First-principles data

* tetragonal Li3UO4 (lithium uranium oxide) (I4/mmm, #139), (100) surface, 6.7 Å slab: PBEsol (remark: doubtful) work function 2.07 eV
* tetragonal La2AgZn4Ge3 (lanthanum silver zinc germanide) (P-4m2, #115), point defect V_Zn^{0} (site 1 of 3), 30-atom simulation cell: r2SCAN+SOC density of states within about 0.4 eV of the Fermi level 0.308 states/eV per atom
* BeCd3Te4 (P-43m), Zn substituting for Cd, 1 in 12: PBEsol (remark: doubtful) substitution energy -0.02 eV
* Ca2MgWO6 (P21/c), (010) surface, 11.1 Å film: PBEsol ionization potential 5.68 eV
* CoGaGe (cobalt gallium germanide), slab cut parallel to the (110) plane, film thickness ~10 Å, plane indexed on the ordered lattice, Ni replacing the outermost Co atoms: HSEsol work function 4.83 eV
* cubic Ba4ScBi3O12 (barium scandium bismuth oxide) (Im-3m, #229), point defect Pb_Bi, substituted fraction x = 1/6: r²SCAN (remark: doubtful: the cells may differ in a second way, such as a distortion that only some of them made, so their differences needn't come from the stated change) density of states within about 0.4 eV of the Fermi level 0.108 states/eV per atom
* Na2Pb2S3 (P-1), Sb substituting for Pb, 1 in 10: r²SCAN theoretical widest gap near the Fermi level 1.307 eV, theoretical gap between filled and empty levels 0.000 eV
* trigonal germanium monotelluride (P3m1, #156): optB86b-vdW density of states within about 0.2 eV of the Fermi level 0.142 states/eV per atom